Crystal	Symmetry	System	Theory	Remark	Result
hydroxylated (-111) surface of monoclinic HfO2 with 2.3 terminal and 2.3 bridging OH groups per nm²	-	C atom (in C4H10Ga; bonded to 2 H, C and Ga; one of 2 alike) of the adsorbed product of the step O-H* + GaEt3 → O-GaEt2* + C2H6, adsorbed at a surface density of 0.76 × 10¹⁴ per cm²	r2SCAN ΔSCF on r2SCAN+rVV10 geometries	not checked against measurements; the product may have lower forms	CLS of C 1s relative to C bonded to 2 H, C and Ga in triethylgallium vapour -0.72 eV; initial-state C 1s CLS relative to C bonded to 2 H, C and Ga in gas-phase TEGa 0.20 eV; final-state (screening) part of the C 1s shift (relative to C bonded to 2 H, C and Ga in gaseous GaEt3) -0.92 eV
α-cristobalite SiO2(101) slab with single (Q3) silanols at a coverage of 4.9 nm⁻²	-	C atom (in C12H15HfO; bonded to 3 H and C; one of 2 alike) of the adsorbed product of the step O-Hf(MeCp)2(OMe)* + H2O + H2O → O-Hf(MeCp)2(OH)* + MeOH + H2O (earlier: Hf(MeCp)2Me(OMe) binds at O-H and loses Me as CH4), adsorbed at a surface density of 0.61 × 10¹⁴ per cm²	PBEsol ΔSCF on r2SCAN+rVV10 geometries	not checked against measurements; the product may have lower forms	core-level C 1s binding-energy shift (relative to C bonded to 3 H and C in gaseous Hf(MeCp)2Me(OMe)) 0.16 eV
Si(100)-(2×1), with one F on each dimer atom	-	C atom (in C9H17HfN2; bonded to 3 H and N; one of 4 alike) of reacted HfCp(NMe2)3 (split into C9H17FHfN2 (with F from the slab, with no bond to the surface) and C2H6N (on Si)), coverage 0.85 per nm²	PBEsol ΔSCF on r2SCAN+rVV10 geometries	not checked against measurements; other products may be lower	C 1s core-level shift (CLS) from the C site with 3 H and one N as bonded neighbors in gas-phase Hf(C5H5)(NMe2)3 0.44 eV
hydroxylated α-Al2O3(0001), with 15.3 bridging OH per nm²	-	C atom (in a molecule with no bond to the surface; bonded to 2 H, N and C) of intact adsorbed (3-aminopropyl)triethoxysilane, coverage 0.73 per nm²	HSE06 ΔSCF on r2SCAN+rVV10 geometries	not checked against measurements	core-level C 1s binding-energy shift (relative to C bonded to 2 H, N and C in gaseous APTES) -0.26 eV
adsorbate-free β-Si3N4(0001)	-	C atom (bonded to 2 H and 2 C; C-C 1.50 to 1.52 Å) of intact adsorbed Ru(EtCp)2, adsorbed at a surface density of 0.67 × 10¹⁴ per cm²	HSE06 ΔSCF on r2SCAN+rVV10 geometries	not checked against measurements; the surface is metastable, as it has a lower form; partly dissociated, with a bond stretched by over 18%	core-level C 1s binding-energy shift (relative to C bonded to 2 H and 2 C in gaseous Ru(EtCp)2) 1.15 eV
bare TiN(100)	-	C atom (in C4H10AlO; bonded to 3 H and C; one of 2 alike) of the adsorbed product of the step AlMe2(OiPr) → AlMe(OiPr)* + Me*, coverage 0.86 per nm²	PBEsol ΔSCF on r2SCAN+rVV10 geometries	not checked against measurements; the program warned about the relaxation's electronic state; the product may have lower forms; the hole is probably overscreened in this small cell; a charge-transfer final state, so the main line may lie higher	core-level C 1s binding-energy shift (relative to C bonded to 3 H and C in gaseous AlMe2(OiPr), after adding the adsorbate-free surface's work function) -1.20 eV
Ir(111) (clean surface)	-	C atom (bonded to H and 2 C, and to Ir of the surface; C-C 1.44 to 1.48 Å, C-surface Ir 2.16 Å) of intact adsorbed Ir(acac)3, adsorbed at a surface density of 0.63 × 10¹⁴ per cm²	r2SCAN ΔSCF on r2SCAN+rVV10 geometries	not checked against measurements	core-level C 1s binding-energy shift (relative to C bonded to H and 2 C in gaseous Ir(acac)3, after adding the adsorbate-free surface's work function) 0.51 eV; initial-state part of the C 1s shift (relative to C bonded to H and 2 C in gaseous Ir(acac)3, after adding the adsorbate-free surface's work function) 2.90 eV; final-state (screening) part of the C 1s shift (relative to C bonded to H and 2 C in gaseous Ir(acac)3, after adding the adsorbate-free surface's work function) -2.39 eV
Co(0001) (clean surface)	-	C atom (in C7H10Pt; bonded to H and 2 C, and to 2 Co of the surface) of reacted Pt(MeCp)Me3 (split into C7H10Pt (on Co) and 2 × CH3 (on Co)), adsorbed at a surface density of 1.19 × 10¹⁴ per cm²	RPBE ΔSCF on r2SCAN+rVV10 geometries	not checked against measurements; other products may be lower	core-level C 1s binding-energy shift (relative to C bonded to H, 2 C and Pt in gaseous Pt(MeCp)Me3, a mean over 2 such atoms, after adding the adsorbate-free surface's work function) -1.10 eV
SiO2 on a 4H-SiC(11-20) substrate	-	C atom (bonded to 1 H at 1.09 Å and 3 Si at 1.86 to 1.87 Å; bonded to the added H; 0.7 Å into the 4H-SiC from the interface) at a Si vacancy with added 2 H (charge 0; 2.1 Å into the 4H-SiC from the interface) in a stack	HSE06 ΔSCF	atoms' shifts narrowly missed their lab check; one small model of the interface	C 1s binding energy shift with respect to the average in the interior of defect-free 4H-SiC 0.21 eV
amorphous InGaZnO4 surface with OH at an areal density of 6.9 nm⁻²	-	C atom (in C8H20N2OTa; bonded to 2 H, N and C; one of 2 alike) of the adsorbed product of the step O-Ta(NtBu)(NEt2)2* + H2O → O-Ta(NtBu)(NEt2)(OH)* + HNEt2 (earlier: Ta(NtBu)(NEt2)3 binds at O-H and loses NEt2 as HNEt2), adsorbed at a surface density of 0.86 × 10¹⁴ per cm²	r2SCAN ΔSCF on r2SCAN+rVV10 geometries	not checked against measurements; one small patch, and a learned potential made the glass; the surface is metastable, as it has a lower form; the product may have lower forms	core-level C 1s binding-energy shift (relative to C bonded to 2 H, N and C in gaseous Ta(NtBu)(NEt2)3, a mean over 6 such atoms) -1.11 eV; initial-state part of the C 1s shift (relative to C bonded to 2 H, N and C in gaseous Ta(NtBu)(NEt2)3, a mean over 6 such atoms) -0.30 eV; final-state (screening) part of the C 1s shift (relative to C bonded to 2 H, N and C in gaseous Ta(NtBu)(NEt2)3, a mean over 6 such atoms) -0.81 eV
4H-SiC	P63mc	C on Si's site next to Ti on Si's site, 4H polytype, charge 0, on the Si site with 4 C at 1.88 to 1.89 Å, atom: C with 3 Si at 1.86 Å and 1 Ti at 2.02 Å, 2.0 Å from the defect	r2SCAN ΔSCF	such values missed their lab check	C 1s binding energy shift with respect to the corresponding site in the pristine bulk -0.54 eV; C 1s core-level binding energy shift relative to the average over C sites in the perfect crystal -0.57 eV; initial-state contribution to the C 1s core-level shift relative to the same site in the perfect crystal -0.40 eV; core-hole screening component of the carbon 1s XPS chemical shift vs. the same crystallographic site in the defect-free crystal -0.14 eV
bare monoclinic-phase ZrO2 (-111) substrate	-	C atom (in C3H9Si; bonded to 3 H and Si; one of 3 alike) of reacted SiMe3F (split into C3H9Si (on O) and F (on Zr)), adsorbed at a surface density of 0.75 × 10¹⁴ per cm²	HSE06 ΔSCF on r2SCAN+rVV10 geometries	not checked against measurements; other products may be lower	core-level C 1s binding-energy shift (relative to C bonded to 3 H and Si in gaseous SiMe3F) -0.92 eV